Compound & Symmetry & Theory & Remark & Result \\
\hline
BaGdZn3GaO7 & P63mc & r2SCAN & has imaginary modes & most negative phonon frequency -80 cm⁻¹; high-frequency edge of the phonon DOS 687 cm⁻¹ \\
MnNiBa$_2$ClF$_7$ & P2$_1$/m & r²SCAN+U & has imaginary modes & most negative phonon frequency -19 cm⁻¹; high-frequency edge of the phonon DOS 514 cm⁻¹; maximum longitudinal phonon frequency at the Gamma point 513 cm⁻¹ \\